crystal	case	functional	remark	C_Q (e²qQ/h) of ¹⁷O [MHz]
amorphous InGaZnO4	O atom (bonded to 1 In, 2 Ga and 1 Zn; 3.50 Å from the defect) at interstitial H (charge +1; as a hydroxyl; nearest metals In at 2.5 Å, In at 2.7 Å, Ga at 2.7 Å, Ga at 2.9 Å and In at 3.1 Å)	LAK on r2SCAN geometries	such values missed their lab check; a learned potential made the glass	2.23